First-principles data

1. AlN (wurtzite), Fe content 4.17% of cation sites, stress-free, one quasi-random Al46Fe2N48 cell: DFT (PBEsol) static permittivity perpendicular to c (at fixed strain) 8.61, static permittivity along c (at fixed strain) 10.23
2. wurtzite Al0.67Sc0.33N with Ca on 2.08% of the cation sites and Hf on 2.08% of the cation sites, stress-free, one quasi-random Al30Sc16HfCaN48 cell: DFT (LDA) static permittivity perpendicular to c (at fixed strain) 9.99, static permittivity along c (at fixed strain) 14.31
3. wurtzite GaN in which Zn replaces 2.08% of the cations and O replaces 2.08% of the anions, stress-free, one quasi-random Ga47ZnN47O cell: DFT (LDA) (remark: not checked against measurements) static permittivity perpendicular to c (at fixed strain) 9.76, static permittivity along c (at fixed strain) 10.75
4. wurtzite-type AlN with zinc substituted on 16.7% and vanadium on 8.33% of the cation sites, stress-free, one quasi-random Al36Zn8V4N48 cell: DFT (PBEsol) (remark: the gap is narrow, which makes responses unsure) static permittivity perpendicular to c (at fixed strain) 10.43, static permittivity along c (at fixed strain) 12.54
5. wurtzite Al0.75Sc0.25N with Ca on 4.17% of the cation sites and Zr on 4.17% of the cation sites, stress-free, one quasi-random Al32Sc12Zr2Ca2N48 cell: DFT (r2SCAN) static permittivity perpendicular to c (at fixed strain) 9.66, static permittivity along c (at fixed strain) 13.08
6. AlN (wurtzite), Y content 33.3% of cation sites, (0001) film at -2% biaxial strain, one quasi-random Al32Y16N48 cell: DFT (LDA) (remark: not checked against measurements) static permittivity perpendicular to c (at fixed strain) 10.73, static permittivity along c (at fixed strain) 13.00
7. AlN (wurtzite), Lu content 33.3% of cation sites, stress-free, one quasi-random Al32Lu16N48 cell: DFT (LDA) static permittivity perpendicular to c (at fixed strain) 9.63, static permittivity along c (at fixed strain) 12.62
8. GaN (wurtzite), Y content 8.33% of cation sites, (0001) film at -3% biaxial strain, one quasi-random Ga44Y4N48 cell: DFT (LDA) (remark: not checked against measurements) static permittivity perpendicular to c (at fixed strain) 9.76, static permittivity along c (at fixed strain) 11.12
9. wurtzite-phase AlN, (0001) film at 0% biaxial strain: DFT (r2SCAN) (remark: not checked against measurements) static permittivity perpendicular to c (at fixed strain) 7.76, static permittivity along c (at fixed strain) 9.17
10. ZnO (wurtzite), Mg content 50% of cation sites, (0001) film at +2% biaxial strain, one quasi-random Zn24Mg24O48 cell: DFT (LDA) (remark: not checked against measurements) static permittivity perpendicular to c (at fixed strain) 7.13, static permittivity along c (at fixed strain) 8.86
11. AlN (wurtzite), Y content 16.7% of cation sites, (0001) film at +3% biaxial strain, one quasi-random Al40Y8N48 cell: r2SCAN+rVV10 (remark: not checked against measurements) static permittivity perpendicular to c (at fixed strain) 9.74, static permittivity along c (at fixed strain) 12.20
12. Ga0.75Sc0.25N (wurtzite), La content 2.08% of cation sites, stress-free, one quasi-random Ga35Sc12LaN48 cell: DFT (LDA) (remark: not checked against measurements) static permittivity perpendicular to c (at fixed strain) 11.10, static permittivity along c (at fixed strain) 13.50
13. wurtzite AlN in which Hf replaces 4.17% of the cations and C replaces 4.17% of the anions, stress-free, one quasi-random Al46Hf2C2N46 cell: r2SCAN+rVV10 static permittivity perpendicular to c (at fixed strain) 8.17, static permittivity along c (at fixed strain) 11.14
14. wurtzite Al0.75Sc0.25N in which Si replaces 4.17% of the cations and C replaces 4.17% of the anions, stress-free, one quasi-random Al34Sc12Si2C2N46 cell: DFT (PBEsol) static permittivity perpendicular to c (at fixed strain) 9.82, static permittivity along c (at fixed strain) 13.41
15. wurtzite-phase Al0.75Sc0.25N in which 2.08% vacancies on the cation sublattice are compensated by 2.08% vacancies on the nitrogen sublattice, stress-free, one quasi-random Al35Sc12N47 cell: r2SCAN+rVV10 static permittivity perpendicular to c (at fixed strain) 9.15, static permittivity along c (at fixed strain) 13.13
16. wurtzite Al0.67Sc0.33N with 6.25% Be on the cation sublattice compensated by V_N on 2.08% of N sites, stress-free, one quasi-random Al29Sc16Be3N47 cell: DFT (LDA) static permittivity perpendicular to c (at fixed strain) 10.20, static permittivity along c (at fixed strain) 14.36
17. AlN (wurtzite), Dy content 4.17% of cation sites, stress-free, one quasi-random Al46Dy2N48 cell: r2SCAN+rVV10 static permittivity perpendicular to c (at fixed strain) 8.11, static permittivity along c (at fixed strain) 9.60
18. wurtzite-type AlN with magnesium substituted on 8.33% and hafnium on 8.33% of the cation sites, (0001) film at +3% biaxial strain, one quasi-random Al40Mg4Hf4N48 cell: DFT (PBEsol) (remark: not checked against measurements) static permittivity perpendicular to c (at fixed strain) 9.40, static permittivity along c (at fixed strain) 13.12
19. wurtzite-type GaN with magnesium substituted on 33.3% and tantalum on 16.7% of the cation sites, stress-free, one quasi-random Ga24Mg16Ta8N48 cell: DFT (PBEsol) (remark: not checked against measurements) static permittivity perpendicular to c (at fixed strain) 11.13, static permittivity along c (at fixed strain) 13.44
20. wurtzite-type AlN with zinc substituted on 16.7% and hafnium on 16.7% of the cation sites, (0001) film at +1% biaxial strain, one quasi-random Al32Zn8Hf8N48 cell: DFT (LDA) (remark: not checked against measurements) static permittivity perpendicular to c (at fixed strain) 10.00, static permittivity along c (at fixed strain) 14.22
21. wurtzite GaN with Ca on 8.33% of the cation sites and Zr on 8.33% of the cation sites, (0001) film at +2% biaxial strain, one quasi-random Ga40Ca4Zr4N48 cell: DFT (PBEsol) (remark: not checked against measurements) static permittivity perpendicular to c (at fixed strain) 11.89, static permittivity along c (at fixed strain) 14.12
22. wurtzite AlN:O with 6.25% anion-site substitution and 2.08% of cation sites vacant for charge compensation, (0001) film at +1% biaxial strain, Al47N45O3 cell: r2SCAN+rVV10 (remark: not checked against measurements) static permittivity perpendicular to c (at fixed strain) 7.71, static permittivity along c (at fixed strain) 9.45
23. GaN (wurtzite), La content 33.3% of cation sites, (0001) film at +2% biaxial strain, one quasi-random Ga32La16N48 cell: DFT (LDA) (remark: not checked against measurements) static permittivity perpendicular to c (at fixed strain) 18.14, static permittivity along c (at fixed strain) 21.43
24. wurtzite-type GaN with zinc substituted on 4.17% and tin on 4.17% of the cation sites, stress-free, one quasi-random Ga44Zn2Sn2N48 cell: r2SCAN+rVV10 (remark: not checked against measurements) static permittivity perpendicular to c (at fixed strain) 9.81, static permittivity along c (at fixed strain) 10.87